{"compound": "P1 Ru1 Sc2", "space_group": "Amm2, orthorhombic", "method": "DFT (PBEsol)", "average DOS within approximately ±0.2 eV of the Fermi level [states/eV per atom]": 0.621, "⟨vF⟩ [10⁵ m/s]": 3.099, "polycrystalline shear modulus in the Voigt-Reuss-Hill approximation [GPa]": 45.99, "Young's modulus (Voigt–Reuss–Hill average) [GPa]": 122.5, "directionally averaged bare plasma frequency [eV]": 3.246, "direction-averaged ρλ [10⁻¹⁶ Ω m²]": 17.07}
{"compound": "Ru1 V5", "space_group": "Cmmm, orthorhombic", "system": "ε_biax = +0.75% in the (100) plane", "method": "hybrid DFT (HSE06)", "average DOS within approximately ±0.2 eV of the Fermi level [states/eV per atom]": 0.694, "strain energy per atom [meV atom⁻¹]": 1.154, "average in-plane stress (σxx + σyy)/2 (tensile > 0) [GPa]": 1.696}
{"compound": "P1 Sc4 Te4", "space_group": "C2/m, monoclinic", "method": "vdW-DF-cx", "average DOS within approximately ±0.2 eV of the Fermi level [states/eV per atom]": 0.360}
{"compound": "B2 VRu", "system": "(110) biaxial strain, ε∥ = +3%, ε⊥ = 0", "method": "hybrid DFT (HSE06)", "average DOS within approximately ±0.2 eV of the Fermi level [states/eV per atom]": 1.199, "⟨vF⟩ [10⁵ m/s]": 3.902, "strain energy per atom [meV atom⁻¹]": 38.58, "average in-plane stress (σxx + σyy)/2 (tensile > 0) [GPa]": 14.91}
{"compound": "3R-TaSe2", "space_group": "R3m", "system": "+1.5% shear strain between [1-100] and [11-20]", "method": "TM", "average DOS within approximately ±0.2 eV of the Fermi level [states/eV per atom]": 0.785, "⟨vF⟩ [10⁵ m/s]": 2.676}
{"compound": "Ti3Pb", "space_group": "P63/mmc", "method": "DFT (PBEsol)", "average DOS within approximately ±0.2 eV of the Fermi level [states/eV per atom]": 1.169}
{"compound": "Ir1 N2 Pt1 Sr2", "space_group": "Pmmm, orthorhombic", "method": "hybrid DFT (HSE06)", "average DOS within approximately ±0.2 eV of the Fermi level [states/eV per atom]": 0.244}
{"compound": "Ti2Rh", "space_group": "I4/mmm", "system": "-0.5% biaxial strain in the (100) plane", "method": "DFT (r2SCAN)", "average DOS within approximately ±0.2 eV of the Fermi level [states/eV per atom]": 0.432, "⟨vF⟩ [10⁵ m/s]": 4.320, "strain energy per atom [meV atom⁻¹]": 0.773, "average in-plane stress (σxx + σyy)/2 (tensile > 0) [GPa]": -1.611}